Computed values

With PET-OMat-S (machine-learned potential), we obtain for intermetallic W4Ag3 (Fmm2, #42) an E_form of 0.4 eV per atom. Calculations on the magnesium hafnium tin oxide Mg4HfSnO8 (C2/m, #12) with DFT (PBEsol) yield an E_form of -2.7 eV per atom. Calculations on V3Ta2CN4 (Cm, #8) with PBE+rVV10L (remark: doubtful: it includes the strain energy of another functional's geometry) yield an E_form of -1.0 eV per atom. Experiment gives CrSi (P213) a formation enthalpy of -53.3 kJ/mol (298 K, Knudsen effusion mass spectrometry). Calculations on the chromium silicide CrSi (P2_13, #198) with SCAN (remark: doubtful: it includes the strain energy of another functional's geometry) yield an E_form of -0.3 eV per atom. With DFT (PBE), we obtain for BaSrHfSnO6 (F-43m) an E_form of -2.8 eV per atom. Calculations on SbNbSe4 (Cmmm, #65) with MACE-MPA-0 (machine-learned potential) yield an E_form of -0.3 eV per atom. Calculations on the indium gallium aluminum phosphide InGaAlP3 (Cm, #8) with DFT (PBEsol) yield an E_form of -0.4 eV per atom. With DFT (PBEsol), we obtain for the vanadium cobalt silicide VCo3Si4 (R3, #146) an E_form of -0.6 eV per atom. With DFT (PBEsol), we obtain for the hafnium titanium oxide Hf2TiO6 (P-3m1, #164) an E_form of -3.3 eV per atom. Calculations on CrSnO4 (P21/c) with PBE+U yield an E_form of -1.7 eV per atom. With r2SCAN+rVV10, we obtain for the lead bismuth niobium oxide Pb2BiNbO6 (Pmm2, #25) an E_form of -1.9 eV per atom. With LAK, we obtain for NiCu2AuSn2 (I4mm) an E_form of 0.1 eV per atom. Calculations on intermetallic Co3Au3Sn2 (P-6m2, #187) with DFT (PBE) (remark: doubtful: it includes the strain energy of another functional's geometry) yield an E_form of 0.2 eV per atom. With DFT (PBEsol), we obtain for Li4BaMgSi2 (Pmm2) an E_form of -0.2 eV per atom. With AM05, we obtain for PdTiTe2S2 (P2/m, #10) (remark: doubtful: it includes the strain energy of another functional's geometry) an E_form of -0.5 eV per atom. With RPBE, we obtain for Ge2Sn3S5Se5 (P3m1, #156) (remark: doubtful: it includes the strain energy of another functional's geometry) an E_form of -0.1 eV per atom.